With r2SCAN with HSE06 band edges, we obtain for Co on Be's site in wurtzite BeO (space group P63mc) (remark: the carriers may be the host's own; a charge may not be stable; this method missed its lab check) a highest stable charge state of 2 e.